Relaxed structures from a DFT study of Pd at the coincidence interface of Ir(111) with Ti-terminated TiN(111)

They can include metastable forms and reference structures, such as a clean host or a free molecule. Learned potentials proposed many of the starting structures, and made any amorphous part.

A slab (Ir95N39PdTi52, net moment 8.3 μB), relaxed in r2SCAN with the first 42 atoms held:
187
Lattice="10.8748 0 0 -5.4374 9.4178 0 0 0 33.45" pbc="T T F"
N 9.21 0.513 12.511
N 1.273 1.18 12.511
N 4.221 1.892 12.548
N 7.12 2.71 12.548
N -0.82 3.412 12.482
N 2.065 4.091 12.491
N 4.962 4.812 12.548
N -2.931 5.579 12.491
N -0.003 6.277 12.458
N 2.887 7.002 12.482
N 5.82 7.72 12.511
N -2.076 8.417 12.482
N 0.857 9.162 12.491
Ti 2.953 0.66 13.664
Ti 5.983 1.402 13.664
Ti 8.821 2.228 13.664
Ti 0.802 2.857 13.676
Ti 3.657 3.531 13.664
Ti 6.663 4.481 13.664
Ti -1.256 5.127 13.667
Ti 1.619 5.767 13.667
Ti 4.529 6.525 13.664
Ti -3.367 7.29 13.676
Ti -0.372 7.937 13.667
Ti 2.556 8.684 13.676
Ti 5.435 9.417 13.651
Ir -0.034 1.551 15.805
Ir -1.351 3.859 15.848
Ir -0.003 6.277 15.814
Ir 2.764 6.319 15.848
Ir 4.106 8.614 15.805
Ir -4.081 8.667 15.805
Ir -1.423 8.653 15.848
Ir 8.103 1.493 15.865
Ir 2.675 1.649 15.865
Ir 1.406 3.979 15.853
Ir -2.698 6.206 15.853
Ir 5.525 6.271 15.865
Ir 1.283 8.647 15.853
Ir 5.364 1.596 15.988
Ir 6.804 3.847 15.988
Ir 4.135 3.97 15.988
Ti 2.924 0.724 6.503
Ti 5.852 1.449 6.508
Ti 8.778 2.172 6.503
Ti 0.834 2.896 6.502
Ti 3.762 3.62 6.509
Ti 6.687 4.344 6.508
Ti -1.259 5.067 6.503
Ti 1.672 5.795 6.503
Ti 4.598 6.518 6.503
Ti -3.351 7.243 6.502
Ti -0.424 7.97 6.503
Ti 2.506 8.693 6.502
Ti 5.434 9.417 6.499
N 4.599 0.241 7.615
N 7.526 0.968 7.614
N -0.419 1.69 7.61
N 2.51 2.411 7.614
N 5.434 3.138 7.619
N 8.361 3.863 7.615
N 0.416 4.585 7.61
N 3.343 5.31 7.615
N 6.267 6.034 7.614
N -1.678 6.76 7.61
N 1.252 7.486 7.61
N 4.178 8.21 7.61
N -3.768 8.931 7.61
Ti 9.199 0.485 8.817
Ti 1.255 1.204 8.817
Ti 4.185 1.93 8.829
Ti 7.106 2.66 8.829
Ti -0.842 3.381 8.819
Ti 2.087 4.098 8.818
Ti 5.013 4.824 8.829
Ti -2.935 5.556 8.818
Ti -0.003 6.277 8.812
Ti 2.925 6.998 8.82
Ti 5.85 7.725 8.817
Ti -2.091 8.452 8.819
Ti 0.839 9.177 8.818
N 2.929 0.716 10.066
N 5.856 1.452 10.076
N 8.784 2.179 10.066
N 0.84 2.892 10.06
N 3.763 3.615 10.076
N 6.683 4.346 10.075
N -1.259 5.07 10.054
N 1.67 5.793 10.054
N 4.59 6.518 10.066
N -3.356 7.239 10.06
N -0.421 7.968 10.054
N 2.506 8.7 10.06
N 5.434 9.416 10.063
Ti 4.613 0.233 11.319
Ti 7.543 0.977 11.312
Ti -0.409 1.695 11.296
Ti 2.509 2.392 11.312
Ti 8.36 3.878 11.319
Ti 0.423 4.586 11.309
Ti 3.329 5.301 11.319
Ti 6.251 6.043 11.312
Ti -1.68 6.754 11.309
Ti 1.249 7.491 11.309
Ti 4.168 8.217 11.297
Ti -3.768 8.919 11.297
Ti 5.434 3.138 11.352
Ir 1.344 0.803 18.115
Ir 9.502 0.763 18.114
Ir 0.006 3.153 18.12
Ir -1.342 5.479 18.136
Ir 1.357 5.517 18.139
Ir -2.714 7.833 18.119
Ir -0.025 7.836 18.137
Ir 2.699 7.847 18.119
Ir 5.457 7.848 18.115
Ir 4.033 0.783 18.154
Ir 6.756 0.759 18.15
Ir 5.435 3.137 18.192
Ir 8.175 3.102 18.154
Ir 2.712 3.184 18.152
Ir 4.093 5.53 18.156
Ir 6.834 5.471 18.15
Ir 8.151 0 20.341
Ir -1.35 2.341 20.343
Ir 1.359 2.354 20.342
Ir -1.369 7.054 20.344
Ir 4.08 7.078 20.345
Ir 6.794 7.059 20.342
Ir -2.737 9.412 20.344
Ir 5.435 9.416 20.332
Ir 6.797 2.344 20.365
Ir 4.068 2.356 20.361
Ir -2.709 4.692 20.351
Ir 0.005 4.703 20.351
Ir 2.726 4.723 20.36
Ir 5.443 4.713 20.361
Ir 1.354 7.076 20.351
Ir -0.021 9.414 20.351
Ir -0.002 1.565 22.575
Ir 2.713 1.564 22.576
Ir 5.435 1.566 22.578
Ir 8.157 1.566 22.577
Ir -1.359 3.92 22.572
Ir 1.356 3.918 22.573
Ir 4.074 3.924 22.58
Ir 6.797 3.921 22.577
Ir -2.723 6.277 22.568
Ir -0.006 6.279 22.568
Ir 2.719 6.282 22.574
Ir 5.436 6.281 22.576
Ir -4.083 8.632 22.574
Ir -1.365 8.632 22.569
Ir 1.358 8.632 22.572
Ir 4.078 8.634 22.575
Ir 1.357 0.781 24.779
Ir 4.085 0.788 24.788
Ir 6.795 0.788 24.784
Ir 9.504 0.789 24.793
Ir -0.003 3.139 24.779
Ir 2.719 3.14 24.779
Ir 5.441 3.135 24.785
Ir 8.152 3.134 24.783
Ir -1.36 5.487 24.776
Ir 1.356 5.494 24.773
Ir 4.075 5.491 24.779
Ir 6.795 5.48 24.788
Ir -2.722 7.844 24.775
Ir -0.002 7.847 24.775
Ir 5.436 7.849 24.779
Ir 2.711 7.851 24.779
Ir -1.325 2.349 26.949
Ir 4.042 2.351 26.948
Ir -2.706 4.738 26.947
Ir -0.001 4.707 26.949
Ir 2.718 4.708 26.949
Ir 5.42 4.74 26.947
Ir -1.36 7.059 26.947
Ir 1.356 7.063 26.949
Ir -0.022 9.388 26.946
Ir 1.36 2.354 26.951
Ir 4.073 7.062 26.951
Ir 6.795 7.062 26.953
Ir -5.436 9.415 26.955
Ir -2.721 9.414 26.953
Ir 2.738 9.389 26.95
Pd 6.795 2.353 27.111
